First-principles data

| compound | space group | functional | result |
|---|---|---|---|
| L21 ScAg₂In | - | r²SCAN | net magnetization 0.00 μB/atom |
| NdPtGe | I41md | r²SCAN | shear modulus of elasticity 35 GPa; tensile modulus 96 GPa |